SrAlF6 (R-3m)
functional: r²SCAN
site moments (F): 0.16 μB

Sr15Ba (P4/mmm, no. 123)
functional: r²SCAN
site moments (Ba): 0.04 μB

MoVTa3Se10 (R3m, no. 160)
functional: r²SCAN+rVV10
site moments (V): 1.11 μB

PuLa2S3 (P-3m1, no. 164)
functional: r²SCAN
site moments (Pu): 5.04 μB

Na2MnTi2Te6 (C2/m)
functional: r²SCAN+rVV10
site moments (Mn): 4.27 μB
site moments (Ti): 0.34 μB

AmCuCl6 (C2/m, no. 12)
functional: r²SCAN+rVV10
site moments (Cu): -0.62 μB
site moments (Am): 5.19 μB

TaNp2Na3N6 (C2/m, no. 12)
functional: r²SCAN
site moments (Ta): 0.03 μB

C10H10N12NiO2 (P21/c, no. 14)
functional: r²SCAN+rVV10
site moments (Ni): 1.65 μB